| compound | symmetry | theory | remark | result |
|---|---|---|---|---|
| titanium silicide Ti2Si3 | P63/mmc | PBEsol | without LO-TO splitting | maximum zone-center phonon frequency (no LO-TO splitting) 425 cm⁻¹ |
| yttrium indium scandium telluride YInSc2Te2 | P4mm | r²SCAN+rVV10 | - | near-Fermi-level density of states (DOS, window half-width ≈ 0.4 eV) 0.824 states/eV per atom |
| magnesium hexafluorotitanate | Fm-3m | PET-MAD-S 1.6+D3(BJ) (machine-learned potential) | - | shear modulus (VRH average) 44.61 GPa; Hill-averaged Young's modulus 113.5 GPa; C11 214.5 GPa; C12 17.38 GPa; C44 24.53 GPa; Poisson's ratio (Voigt–Reuss–Hill average) 0.272 |
| lithium scandium arsenide Li3ScAs2 | P-3m1 | PET-MAD-S 1.6 (machine-learned potential) | - | shear modulus (VRH average) 46.96 GPa; Hill-averaged Young's modulus 111.1 GPa; C11 128.8 GPa; C12 33.04 GPa; C13 22.38 GPa; C33 115.1 GPa |